First-principles data

PBEsol on rescaled r2SCAN geometries run on tungsten mononitride (No. 221), Ar bound to the N vacancy, Ar surrounded by 4 W and 8 N, including the cost of creating the vacancy, relative to gas-phase Ar and pure elemental N (remark: not checked against measurements) finished: dissolution energy neglecting zero-point vibrations = 8.49 eV, ΔE_sol (with r2SCAN ZPE correction) = 8.54 eV
r2SCAN molecular dynamics run on fluorinated (1̄11)-oriented surface of monoclinic-phase HfO₂ with fluorine at 18.3 atoms per square nanometre, one impact of a neutral 75 eV Ar atom, incidence ⊥ surface, F 1.14 Å off the incident axis at height 1.0 Å, Hf 1.30 Å off it at depth 0.5 Å, slab T = 0 K, depth from the top host atom (+ below, − above) (remark: one trajectory, not a mean) finished: increase in potential energy at t = 0.7 fs = -0.02 eV, increase in potential energy at t = 4.1 fs = 0.10 eV, increase in potential energy at t = 7.5 fs = 1.31 eV, increase in potential energy at t = 11 fs = 7.11 eV, increase in potential energy at t = 14.7 fs = 12.14 eV, increase in potential energy at t = 18.8 fs = 14.13 eV
HSE06 run on CdMg₃Te₄ (No. 215), N interstitial, ordered compound, μi set to the pure elements (remark: a lower state may be missing; not checked against measurements) finished: E_f(q = -3, EF = E_VBM) = 9.79 eV
RPBE//r2SCAN+rVV10 run on CuCl(110), reaction Cu(PEt3)2* + Cl* → Cu vacancy + CuCl(PEt3)2(g) at a top Cu atom (originally bonded to 3 Cl), in-plane supercell area: 1.60 nm2 (remark: not checked against measurements; the whole slab distorted, so it may not be the real surface) finished: energy change on desorption of the etch product = -0.29 eV
harmonic transition-state theory on RPBE//rev-vdW-DF2 run on surface reaction Al(CH₃)₃(ads) + RhCl(CO)₂(ads) → Al(CH₃)₃Cl(ads) + Rh(CO)₂(ads) on Rh(100) (remark: DFT didn't follow the whole path) finished: log10 k_fwd (s⁻¹ per site, unit coverages) at 200 °C = 10.8, log10 k_fwd (s⁻¹ per site, unit coverages) at 300 °C = 11.0, log10 k_fwd (s⁻¹ per site, unit coverages) at 400 °C = 11.1, log10 of the reverse rate coefficient in s⁻¹ per surface site at 300 °C, for unit coverages of the reacting species = 11.3
harmonic transition-state theory on r2SCAN+rVV10//rev-vdW-DF2 run on elementary step HCOO* + * → HCO* + O* on Pt(111) (remark: the same calculation in rev-vdW-DF2 missed its lab check on barriers) finished: log10 of the forward rate constant in s⁻¹ at 200 °C = -3.7, log10 of the forward rate constant in s⁻¹ at 300 °C = -0.8, log10 of the forward rate constant in s⁻¹ at 400 °C = 1.2, log10 of the reverse rate coefficient in s⁻¹ per surface site at 300 °C, for unit coverages of the reacting species = 4.1
RPBE//rev-vdW-DF2 run on reaction Ni(dmap)2(g) + 2 SiH4(g) → Ni(s) + 2 SiH3OCH(CH2N(CH3)2)(CH3)(g) + H2(g), dmap: 1-dimethylamino-2-propoxide (remark: this method missed its lab check, putting depositions too far uphill) finished: E_elec(products) − E_elec(reactants) = -2.06 eV, free energy of reaction, ΔGr, at 200 °C and a partial pressure of 1 bar for each gas = -2.26 eV, free energy of reaction, ΔGr, at 300 °C and a partial pressure of 1 bar for each gas = -2.31 eV, free energy of reaction, ΔGr, at 400 °C and a partial pressure of 1 bar for each gas = -2.36 eV
CCSD(T)//ωB97X-D3(BJ) run on gas-phase dissociative electron attachment e⁻ + GeCl2(PMe3) → GeCl2⁻ + PMe3 (remark: not checked against measurements) finished: thermodynamic threshold energy at 0 K = -0.34 eV
ωB97M-V/C-PCM//B3LYP-D4 run on aqueous In(NH₂)₂(NH₃)-NHIn(NH₂)₂(NH₃) + F⁻ reaction (In–N cleavage, InN cluster model), 3 additional explicit H₂O, etchant at 1 mol L⁻¹, path starting with binding of the new group at the metal center (remark: this method missed its lab check; includes the metal's uptake of water; the metal may hold too few waters; forms with a further bridge, which can be much lower, were left out) finished: G(reactant complex) − G(separated reactants) at 25 °C = -94.6 kJ/mol, ΔG_TS1 relative to the sum of the isolated reactants (In–F bond making, T = 25 °C) = -47.5 kJ/mol, Gibbs free energy of the intermediate (bond intact, new non-water ligand on the metal) relative to the separated reactants at 25 °C = -70.0 kJ/mol, ΔG_TS2 relative to the free reactants (In-N breaking, T = 25 °C) = -43.4 kJ/mol, ΔG of the product complex vs. separated reactants (25 °C) = -65.3 kJ/mol
PBEsol ΔSCF on HSE06 geometries run on HfO₂/SiO₂ gate stack on Si(001), Hf atom (bonded to 5 O at 1.98 to 2.29 Å; 2.1 Å from the defect's centre; 1.2 Å into the amorphous HfO2 from the SiO2/HfO2 interface nearest the channel's upper face) at an O vacancy (charge 0; 2.7 Å into the amorphous HfO2 from the SiO2/HfO2 interface nearest the channel's upper face) in a stack (remark: atoms' shifts narrowly missed their lab check; one small model of the interface; a final state kept from drawing electrons into an empty level; the frozen core made Hf's shifts 21% too large in test molecules) finished: ΔBE(Hf 4f) vs. the interior mean of defect-free amorphous HfO₂ = -0.66 eV, Hf 4f binding energy shift due to initial-state effects, relative to the line averaged over the interior of the amorphous HfO₂ before the defect is introduced = -0.39 eV, core-hole relaxation contribution to the Hf 4f chemical shift vs. the defect-free a-HfO₂ interior average = -0.27 eV
harmonic transition-state theory on rev-vdW-DF2 run on MoBr₄* dissociation to MoBr₃* + Br* on O/Mo(110) with 10.7 O atoms/nm², periodic surface cell of 1.12 square nanometres (remark: this method missed its lab check on clean surfaces' barriers; a bond is so stretched that an adsorbate may be little more than its pieces; the layer rearranges into a higher form than its reference, and a lower one may exist; it may split as it lands; the layer has a lower arrangement that the search missed; may be too fast, as any rise to the separated fragments isn't counted) finished: log10 of the forward rate constant in s⁻¹ at 200 °C = 12.0, log10 of the forward rate constant in s⁻¹ at 300 °C = 12.1, log10 of the forward rate constant in s⁻¹ at 400 °C = 12.2
PBEsol on rescaled r2SCAN geometries run on cadmium selenide (No. 216), cleavage along the (111) plane, separated into stepped faces in a 8.67 Å by 8.67 Å, 60° simulation cell (remark: not checked against measurements; may depend on the slab's thickness) finished: relaxed cleavage energy (sum over both faces, most stable structure found in r2SCAN) = 0.912 J/m2